DFT results

Ac3MnGa2O9 (space group #12)
functional: r2SCAN+U
Mn spin moment magnitude (with SOC): 3.32 μ_B
net spin moment with SOC: 4.00 μB per formula unit

Li3Pb2NpS6 (space group #12)
functional: r2SCAN
Np spin moment magnitude (with SOC): 2.19 μ_B

InPuCl5 (space group C2/c)
functional: r2SCAN+rVV10
Pu spin moment magnitude (with SOC): 3.68 μ_B
net spin moment with SOC: 3.85 μB per formula unit

La3BiCu2O8 (space group P4mm)
functional: r2SCAN
Cu spin moment magnitude (with SOC): 0.46 μ_B

YbOCl (space group R-3m)
functional: r2SCAN+rVV10
Yb spin moment magnitude (with SOC): 0.85 μ_B
net spin moment with SOC: 0.91 μB per formula unit

Na2Pd2USe4 (space group #12)
functional: r2SCAN
U spin moment magnitude (with SOC): 1.41 μ_B

MnPt6Al5 (space group #12)
functional: r2SCAN
Mn spin moment magnitude (with SOC): 4.05 μ_B

MnCo2Pt9 (space group #123)
functional: r2SCAN
Mn spin moment magnitude (with SOC): 4.06 μ_B
Co spin moment magnitude (with SOC): 2.29 μ_B
Pt spin moment magnitude (with SOC): 0.24 μ_B
net spin moment with SOC: 10.51 μB per formula unit

Ca2PuI6 (space group #12)
functional: r2SCAN+rVV10
Pu spin moment magnitude (with SOC): 5.36 μ_B
net spin moment with SOC: 5.86 μB per formula unit

KCmSiS4 (space group #4)
functional: r2SCAN+rVV10
size of the spin moment μ_S per curium atom with spin-orbit interaction included: 6.55 μ_B

CmBr3 (space group #63)
functional: r2SCAN+rVV10
size of the spin moment μ_S per curium atom with spin-orbit interaction included: 6.60 μ_B

ReOF4 (space group C2/c)
functional: r2SCAN+rVV10
Re spin moment magnitude (with SOC): 0.33 μ_B